crystal  space group  theory  Ag–F nearest-neighbor distance [Å]  Sr–F nearest-neighbor distance [Å]
Ag₂SrF₄  C2/m  r2SCAN  2.23  2.42